With PBEsol on r²SCAN geometries, we obtain for an extra In atom in organosilicate glass (SiCOH) with one methyl group to each Si (charge state +2, E$_{F}$ at midgap, averaged over the lowest-energy site of each cell) (remark: not checked against measurements; the glass is a bond-switching model) a solution energy (against bulk In) of 4.85 eV and a solution energy (against a free In atom) of 2.13 eV.
With RPBE on r²SCAN geometries, we obtain for interstitial Cu in HfC (Fm-3m) (remark: not checked against measurements) a solution energy (against bulk Cu) of 5.51 eV.
With DD-PBE0 on r²SCAN geometries, we obtain for Cu_i in amorphous Na$_{2}$Si$_{2}$O$_{5}$ (charge state +2, E$_{F}$ at midgap, averaged over the lowest-energy site of each cell) (remark: not checked against measurements; a learned potential made the glass) a solution energy (against a free Cu atom) of -2.69 eV.
With PBEsol on r²SCAN geometries, we obtain for Na at the Cu position (NaCu) in intermetallic CuAl$_{2}$ (I4/mcm) (remark: not checked against measurements) a solution energy (against bulk Na and bulk Cu) of 3.03 eV.
Calculations on an additional Ru atom in organosilicate glass (SiCOH) with a 25% fraction of CH$_{2}$ bridging groups (charge state +3, E$_{F}$ at midgap, averaged over the lowest-energy site of each cell) with r2SCAN (remark: not checked against measurements; the glass is a bond-switching model; an electronic state is unsure) yield a solution energy (against bulk Ru) of 11.70 eV and a solution energy (against a free Ru atom) of 5.43 eV.
Calculations on an added molybdenum atom in amorphous SiO$_{2}$ with OH/Si = 1/6 (charge state +3, E$_{F}$ at midgap, averaged over the lowest-energy site of each cell) with HSE06 on r²SCAN geometries (remark: not checked against measurements; the glass is a bond-switching model; the glass settled further in some cells) yield a solution energy (against a free Mo atom) of 0.72 eV.
Calculations on one He atom in amorphous Ta2O5 (at one cell's lowest site, centred 2.41 Å from the nearest atom of the undisturbed glass, closest contact He to O 2.46 Å) with rev-vdW-DF2 on r²SCAN+rVV10 geometries (remark: not checked against measurements; a learned potential made the glass) yield a solution energy (from the free gas, negative if bound) of 0.06 eV.
Calculations on an extra Sr atom in amorphous SiO2 (charge +1, Fermi level at mid-gap, mean over cells' lowest sites) with PBEsol on r²SCAN geometries (remark: not checked against measurements; a learned potential made the glass) yield a solution energy (against bulk Sr) of -0.98 eV and a solution energy (against a free Sr atom) of -2.79 eV.